Compound & Symmetry & System & Method & Result \\
\hline
Cl$_{2}$I$_{4}$Rb$_{2}$Zr & C2/m & +1% biaxial strain in the (001) plane & DD-r2SCANH+SOC & calculated electronic band gap 4.07 eV \\
Ga$_{2}$MgTe$_{4}$ & I-4 & - & rev-vdW-DF2 & CBM effective mass 0.39 m_0 \\
CaInLiLu & F-43m & - & BEEF-vdW & softest optical mode frequency at q = 0 (negative if unstable) 97.24 cm-1 \\
Gd$_{2}$GeMn$_{2}$Si$_{5}$ & Amm2 & - & DFT (r2SCAN) & volume 16.8 Å3/atom \\
BiO$_{3}$Sc & Cc & -3% biaxial strain in the (001) plane & DFT (PBEsol) & longest center-to-vertex distance in the Bi coordination polyhedron 2.430 Å; lattice strain Δd/d$_{0}$ of the (001) planes 1.968 % \\
NbGa & Cmmm & - & RPA@r2SCAN & formation enthalpy -0.31 eV atom⁻¹ \\
Cs2TlVSe4 & I-42m & -2.25% uniaxial strain along [110], other dimensions held & hybrid DFT (HSE06) & softest optical mode frequency at q = 0 (negative if unstable) 30.94 cm-1 \\
C$_{3}$Ti$_{2}$V$_{2}$ & I4/mmm & - & PET-OMat-S (machine-learned potential) & stiffness matrix element C44 122.3 GPa; Poisson's ratio (Hill) 0.248; longitudinal wave speed c$_{L}$ in a polycrystal 9.042 km/s; S-wave velocity of the polycrystalline material 5.234 km/s; θ$_{D}$ from elastic constants 782.6 K \\
La$_{2}$MgNZn & P4/mmm & at 4.5 GPa & hybrid DFT (HSE06) & average DOS within approximately ±0.2 eV of the Fermi level 0.534 states/eV per atom \\
Ag$_{2}$AsPSr$_{2}$ & P-6m2 & - & DFT (PBEsol) & arithmetic mean of the Voigt and Reuss shear moduli 37.25 GPa; polycrystalline Young's modulus (Hill) 92.50 GPa; stiffness matrix element C11 140.7 GPa; stiffness matrix element C12 51.61 GPa; stiffness matrix element C13 29.05 GPa; stiffness matrix element C33 72.79 GPa \\
CoZrF6 & R-3 & at 3 GPa & r2SCAN+rVV10 & largest local spin magnetic moment μ$_{spin}$ 2.692 Bohr magnetons \\
CaCdH2O2F2 & Pm & - & DFT (r2SCAN) & lattice parameter along the a axis 4.869 Å; unit-cell parameter b 3.500 Å; c-axis lattice parameter 5.545 Å; theoretical density 3.945 g/cc; ⟨d$_{NN}$⟩ 1.505 Å; conventional unit-cell parameter β 90.33 deg \\